Calculated properties

- Re₅RuAlSi₃ (space group #99): r2SCAN meta-GGA heat of formation -0.33 eV/atom
- CsNb₂HO₅ (space group #33), NM calculation: r2SCAN meta-GGA heat of formation -2.44 eV/atom
- CsBi₃O₅ (space group #160): r2SCAN meta-GGA heat of formation -1.03 eV/atom
- Nb₃As₂Se₅ (space group #136): r2SCAN meta-GGA heat of formation -0.78 eV/atom
- Rh₄SiP (space group #123): r2SCAN meta-GGA heat of formation -0.81 eV/atom
- NaMgAs (space group #129): r2SCAN meta-GGA heat of formation -0.80 eV/atom
- YNb₄TcRu₄ (space group #123): r2SCAN meta-GGA heat of formation -0.34 eV/atom
- Tl₄PbI₆ (space group #128): r²SCAN+rVV10 heat of formation -0.73 eV/atom
- α-SrUO₄: BEEF-vdW heat of formation -3.23 eV/atom; vs observed: formation enthalpy -1990.3 kJ/mol (α, 298.15 K, solution calorimetry)
- LuRu₃B₂ (space group #191): GGA-PBEsol heat of formation -0.47 eV/atom
- YV₃B₂ (space group #191): GGA-PBEsol heat of formation -0.23 eV/atom
- CuSi₂P₂ (space group #141): r2SCAN meta-GGA heat of formation -0.15 eV/atom
- LiBTe₂ (space group #122): r²SCAN+rVV10 heat of formation -0.27 eV/atom
- KScO₂ (space group #194): r²SCAN+rVV10 heat of formation -3.09 eV/atom
- Al4As2O9 (space group Pbam): r2SCAN meta-GGA heat of formation -2.64 eV/atom
- Au₂Sb₄Te₃ (space group #164): GGA-PBEsol heat of formation -0.05 eV/atom
- K2SrSb2O7 (space group C2/c): r2SCAN meta-GGA heat of formation -1.91 eV/atom
- half-Heusler MgCuSb: HSE06 hybrid DFT heat of formation -0.37 eV/atom
- Bi₂CdTe₃ (space group #164): r2SCAN meta-GGA heat of formation -0.18 eV/atom
- PdGaO₂ (space group #166): r2SCAN meta-GGA heat of formation -1.43 eV/atom
- Cu₂ZrSn (space group #194): DFT-LDA heat of formation -0.34 eV/atom
- YbCdSn (space group #189): r2SCAN meta-GGA heat of formation -0.57 eV/atom
- ZnBeGeO₄ (space group #62): r2SCAN meta-GGA heat of formation -2.08 eV/atom
- Rb₂Cu₂GeS₄ (space group #21): rev-vdW-DF2 heat of formation -0.70 eV/atom
- HgSnCl3 (space group C2/m): r²SCAN+rVV10 heat of formation -1.00 eV/atom
- SrLa2GeSe2 (space group I4mm): r²SCAN+rVV10 heat of formation -1.88 eV/atom
- CsI₃O₂ (space group #166): r²SCAN+rVV10 heat of formation -0.65 eV/atom
- PdPtTe₃ (space group #166): optB86b-vdW heat of formation -0.35 eV/atom
- TiRhBe2 (space group Fm-3m): r2SCAN meta-GGA heat of formation -0.50 eV/atom
- TiGe₂TeF₆ (space group #1): r²SCAN+rVV10 heat of formation -2.41 eV/atom
- SnBr2 (space group P-3m1): HSE06+D3 heat of formation -0.77 eV/atom; vs observed: SnBr2 (Pnma): formation enthalpy -63.6 kcal/mol (single crystal, 298 K)
- Cs3Ag3As2 (space group R-3m): r²SCAN+rVV10 heat of formation -0.44 eV/atom